Relaxed structures from a DFT study of a regular O atom near the interface of Si4O5N2 on Si(001)

They can include metastable forms and reference structures, such as a clean host or a free molecule. Learned potentials proposed many of the starting structures, and made any amorphous part.

A reaction's end (H7N22O54Si154, charge +1), relaxed in HSE06:
237
Lattice="11.5491 0 0 0 11.5491 0 -0.5436 -0.5228 28.8671" pbc="T T T"
H 10.728 5.367 0.043
O 10.88 7.004 0.144
O 0.399 11.336 0.298
O 3.303 11.306 0.332
Si 10.31 11.389 0.489
O 5.148 6.017 0.609
Si 4.943 11.233 0.624
Si 2.227 3.543 0.663
Si 9.239 3.797 0.704
Si 4.566 7.524 0.664
Si 5.223 3.298 0.822
Si 9.438 7.392 0.994
Si 2.27 7.568 1.044
Si 1.848 11.332 1.122
O 5.545 8.063 1.845
Si 9.591 1.734 1.852
Si 9.582 9.541 1.945
Si 1.796 5.504 2.045
Si 5.491 1.454 2.116
Si 5.452 5.238 2.059
Si 1.855 1.81 2.233
Si 9.309 5.517 2.317
Si 5.534 9.652 2.292
Si 1.825 9.413 2.393
Si 7.578 1.715 3.27
Si 11.383 1.851 3.435
Si 11.395 5.542 3.447
Si 7.626 9.631 3.377
Si 3.638 5.551 3.533
Si 7.329 5.605 3.487
Si 11.347 9.439 3.523
Si 3.714 1.718 3.631
Si 3.696 9.56 3.751
Si 7.49 7.62 4.736
Si 7.596 -0.084 4.813
Si 7.488 3.631 4.763
Si 11.351 7.488 4.826
Si 11.368 11.434 4.793
Si 3.7 3.672 4.929
Si 11.375 3.692 4.881
Si 3.695 7.511 4.889
Si 3.65 11.444 5.056
Si 9.482 -0.111 6.199
Si 1.748 3.677 6.25
Si 5.638 3.659 6.239
Si 9.41 3.692 6.181
Si 1.733 7.527 6.198
Si 9.406 7.527 6.153
Si 5.632 7.558 6.207
Si 5.668 11.418 6.222
Si 1.675 11.429 6.258
Si 1.71 9.472 7.542
Si 9.447 9.477 7.519
Si 1.723 1.773 7.62
Si 5.629 1.753 7.605
Si 9.454 1.784 7.582
Si 1.747 5.624 7.589
Si 5.65 5.622 7.564
Si 9.419 5.624 7.554
Si 5.617 9.484 7.566
Si 3.68 1.747 8.927
Si 3.7 5.633 8.925
Si 11.356 5.631 8.934
Si 3.648 9.498 8.879
Si 7.541 9.49 8.918
Si 11.36 9.487 8.91
Si 7.538 1.755 8.954
Si 11.366 1.777 8.967
Si 7.534 5.629 8.96
Si -0.172 -0.161 10.32
Si 3.659 -0.168 10.294
Si 7.527 -0.161 10.33
Si -0.171 3.696 10.299
Si 3.688 3.675 10.263
Si 7.525 3.681 10.283
Si -0.17 7.589 10.277
Si 3.663 7.599 10.259
Si 7.535 7.584 10.287
Si 9.441 3.648 11.621
Si 1.776 3.662 11.638
Si 5.6 3.686 11.632
Si 9.467 7.613 11.633
Si 5.585 7.667 11.613
Si 1.765 -0.167 11.695
Si 5.567 -0.157 11.668
Si 9.46 -0.151 11.69
Si 1.751 7.566 11.658
Si 9.488 5.62 12.842
Si 5.539 5.699 12.844
Si 5.566 1.763 13.021
Si 1.761 5.593 12.962
Si 1.75 1.763 13.062
Si 9.448 1.767 13.059
Si 1.806 9.467 13.085
Si 5.618 9.528 13.116
Si 9.452 9.499 13.081
Si 7.518 5.782 14.033
Si -0.207 5.448 14.249
Si 3.699 5.679 14.307
Si -0.178 1.721 14.443
Si 7.485 1.732 14.382
Si 3.677 1.82 14.439
Si -0.149 9.429 14.404
Si 3.716 9.465 14.531
Si 7.559 9.634 14.518
Si 7.334 3.87 15.281
Si -0.119 7.372 15.53
Si 7.532 7.551 15.581
Si 3.616 3.817 15.745
Si -0.18 -0.223 15.809
Si 3.735 -0.092 15.818
Si -0.259 3.628 15.833
Si 3.741 7.476 15.869
Si 7.623 -0.003 16.058
Si 9.071 3.872 16.745
Si 5.629 4.453 16.793
Si 9.487 7.088 16.767
Si 5.787 6.803 16.943
Si 1.693 6.888 16.928
Si 1.749 0.194 17.026
H 1.732 1.694 17.024
Si 1.708 4.384 17.062
Si 5.579 -0.026 17.313
N 9.294 5.439 17.413
Si 9.685 -0.022 17.475
O 8.302 2.768 17.765
O 1.39 7.851 18.234
O 5.36 10.131 18.213
O 6.043 3.958 18.338
N 5.651 1.358 18.429
N 9.763 7.649 18.404
O 10.244 1.132 18.535
O 1.981 3.725 18.549
O 6.293 6.987 18.499
O 9.477 10.249 18.454
Si 6.905 2.607 18.599
Si 9.702 6.027 18.943
Si 1.849 -0.037 19.364
Si 9.389 8.954 19.413
O 11.131 5.468 19.464
N 3.563 -0.084 19.616
O 3.42 8.688 19.572
Si 4.428 9.961 19.554
Si 1.816 8.389 19.689
Si 4.544 1.338 19.789
Si 7.144 7.082 19.875
Si 10.875 1.333 20.033
N 1.05 1.503 19.951
Si 1.926 3.055 20.026
N 7.803 8.684 20.012
O 7.416 2.321 20.1
N 8.49 5.947 20.125
N 1.197 10.005 20.07
N 3.484 2.537 20.573
O 1.363 7.119 20.683
O 7.562 -0.292 20.834
Si 0.453 5.723 20.809
O 10.377 9.042 20.752
O 5.413 9.725 20.812
O 10.61 0.005 20.902
O 10.166 2.5 20.919
H 6.152 6.858 20.931
O 1.329 4.316 20.97
Si 7.014 9.756 21.067
Si 7.052 1.2 21.232
Si -0.103 10.209 21.178
N 5.373 1.182 21.339
Si 9.021 5.66 21.722
N 10.757 5.897 22.028
H 2.913 0.525 22.089
Si 3.884 1.622 22.066
O 8.649 4.168 22.218
Si 9.258 2.681 22.268
O 7.995 1.675 22.456
O 8.095 6.683 22.573
O 7.302 9.264 22.6
O 0.498 10.405 22.691
Si 7.209 7.812 23.299
O 5.624 7.419 23.358
O 3.956 2.05 23.643
O 10.154 2.459 23.598
H 1.345 4.796 23.659
Si 10.967 6.144 23.715
O 10.816 7.707 24.158
Si 0.977 10.918 24.174
H 7.076 4.366 24.312
N 0.867 5.423 24.291
O 3.218 8.077 24.332
O 2.479 -0.033 24.365
O 9.653 5.514 24.446
O 0.029 0.576 24.696
Si 4.698 7.497 24.678
Si 3.575 1.047 24.901
N 7.81 7.74 24.906
Si 10.411 1.649 24.959
N 7.115 4.941 25.141
N 0.873 9.501 25.135
Si 8.377 6.087 25.265
O 4.885 0.247 25.42
O 4.606 6.009 25.363
Si 10.915 8.76 25.384
Si 2.192 8.507 25.53
O 9.77 9.886 25.466
O 9.13 0.876 25.559
N 5.358 8.592 25.827
Si 1.381 5.545 25.924
Si 7.035 8.81 26.027
N 7.242 10.525 26.033
O 3.043 1.967 26.123
O 10.781 2.739 26.112
Si 5.747 5.131 26.143
O 1.789 7.078 26.194
Si 8.864 10.989 26.248
O 2.489 4.47 26.404
Si 5.898 -0.108 26.649
O 2.949 9.361 26.657
N 5.128 3.662 26.788
O 10.898 7.96 26.805
N 8.879 6.165 26.893
Si 3.432 3.286 27.006
N 0.012 5.254 26.954
Si 4.438 9.077 27.178
O 6.45 1.267 27.302
Si -0.347 3.637 27.344
O 6.314 5.995 27.409
Si 10.462 6.516 27.365
O 7.446 8.36 27.542
O 9.215 11.025 27.837
Si 6.114 2.737 27.914
Si 7.634 6.781 27.911
N 5.085 10.511 27.883
O 0.706 2.823 28.218
O 4.358 7.868 28.227
O 7.565 3.329 28.396
O 10.023 3.901 28.584
H 1.172 7.266 28.563
N 3.212 2.986 28.718
